At the r²SCAN level, Ca2Ge2As3P in #5 shows a ρ of 3.99 g/cc, a signed distance to the hull of all other phases (positive above) of 111 meV/atom and a cohesive energy of 3.60 eV/atom. At the r²SCAN level, AuPdO2 in #12 shows a ρ of 10.26 g/cc, a signed distance to the hull of all other phases (positive above) of 61 meV/atom, a cohesive energy of 3.62 eV/atom and a density of states at the Fermi level of 0.11 per eV per atom. According to r²SCAN, HfTa3C4 in R-3m has a ρ of 14.00 g/cc, a signed distance to the hull of all other phases (positive above) of 2 meV/atom, a cohesive energy of 8.39 eV/atom and a density of states at the Fermi level of 0.27 per eV per atom. According to r2SCAN+rVV10, GaZnAgSe3 in #8 has a ρ of 5.58 g/cc, a signed distance to the hull of all other phases (positive above) of 21 meV/atom and a cohesive energy of 3.26 eV/atom. At the r²SCAN level, Ca2AlSi3 in Imm2 shows a ρ of 2.52 g/cc, a signed distance to the hull of all other phases (positive above) of 39 meV/atom, a cohesive energy of 4.05 eV/atom and a density of states at the Fermi level of 0.29 per eV per atom. According to rev-vdW-DF2, PtPdTe3 in #166 has a ρ of 9.45 g/cc, a signed distance to the hull of all other phases (positive above) of 9 meV/atom and a density of states at the Fermi level of 0.35 per eV per atom. According to r2SCAN+rVV10, K2SO3 in #164 has a ρ of 2.53 g/cc, a signed distance to the hull of all other phases (positive above) of 89 meV/atom and a cohesive energy of 4.15 eV/atom. According to r²SCAN, InY3N2 in #194 has a ρ of 5.98 g/cc, a signed distance to the hull of all other phases (positive above) of 49 meV/atom, a cohesive energy of 5.53 eV/atom and a density of states at the Fermi level of 0.32 per eV per atom. At the GGA-PBEsol level, Ti6InBi in Amm2 shows a ρ of 7.12 g/cc, a signed distance to the hull of all other phases (positive above) of 8 meV/atom and a density of states at the Fermi level of 0.82 per eV per atom. At the r²SCAN level, ordered Sr0.2Ca0.8O in #87 shows a ρ of 3.77 g/cc, a signed distance to the hull of all other phases (positive above) of 24 meV/atom and a cohesive energy of 5.58 eV/atom. According to r²SCAN, Sm2Sn2O7 in Fd-3m has a ρ of 7.41 g/cc and a signed distance to the hull of all other phases (positive above) of -110 meV/atom. At the r²SCAN level, AlSr2Ge3 in #62 shows a ρ of 4.53 g/cc, a signed distance to the hull of all other phases (positive above) of 6 meV/atom, a cohesive energy of 3.72 eV/atom and a density of states at the Fermi level of 0.21 per eV per atom. According to r²SCAN, Ga3Fe5 in #65 has a ρ of 7.98 g/cc, a signed distance to the hull of all other phases (positive above) of 27 meV/atom, a cohesive energy of 4.07 eV/atom and a density of states at the Fermi level of 0.36 per eV per atom. At the r²SCAN level, D022-Ga3Ti shows a ρ of 6.91 g/cc, a signed distance to the hull of all other phases (positive above) of -35 meV/atom, a cohesive energy of 3.70 eV/atom and a density of states at the Fermi level of 0.33 per eV per atom. According to r²SCAN, Zn8Ni4Sc in #139 has a ρ of 7.69 g/cc, a signed distance to the hull of all other phases (positive above) of -2 meV/atom, a cohesive energy of 2.94 eV/atom and a density of states at the Fermi level of 0.50 per eV per atom. At the r2SCAN+rVV10 level, GaGdCl in #166 shows a ρ of 5.98 g/cc, a signed distance to the hull of all other phases (positive above) of -1 meV/atom, a cohesive energy of 4.49 eV/atom and a density of states at the Fermi level of 0.08 per eV per atom. At the r2SCAN+rVV10 level, NiAs-type ScTe in P63/mmc shows a ρ of 5.66 g/cc, a signed distance to the hull of all other phases (positive above) of -16 meV/atom, a cohesive energy of 4.72 eV/atom and a density of states at the Fermi level of 0.68 per eV per atom. In experiments on ScTe (P63/mmc), the density is 5.65 g/cm³ (hexagonal, 298 K). According to HSEsol, HgIn4Te3 in P2/c has a ρ of 7.55 g/cc and a signed distance to the hull of all other phases (positive above) of 69 meV/atom. According to r2SCAN+rVV10, Bi3Ca5 in #193 has a ρ of 5.37 g/cc, a signed distance to the hull of all other phases (positive above) of 12 meV/atom, a cohesive energy of 3.38 eV/atom and a density of states at the Fermi level of 0.10 per eV per atom. At the r2SCAN+rVV10 level, TlKSiSe3 in #12 shows a ρ of 4.77 g/cc, a signed distance to the hull of all other phases (positive above) of -3 meV/atom and a cohesive energy of 3.54 eV/atom. According to r2SCAN+U, CrMgO4 in #63 has a ρ of 3.22 g/cc and a signed distance to the hull of all other phases (positive above) of -82 meV/atom. According to HSE06+D3, In2Te in #164 has a ρ of 6.90 g/cc and a signed distance to the hull of all other phases (positive above) of 45 meV/atom. As measured, In2Te (phase not stated) has a density of 6.47 g/cm³. According to r2SCAN+rVV10, CaSc2Te4 in P2/m has a ρ of 4.88 g/cc, a signed distance to the hull of all other phases (positive above) of 19 meV/atom and a cohesive energy of 4.51 eV/atom. According to r2SCAN+rVV10, WNa4O5 in #2 has a ρ of 5.09 g/cc, a signed distance to the hull of all other phases (positive above) of -149 meV/atom and a cohesive energy of 4.93 eV/atom.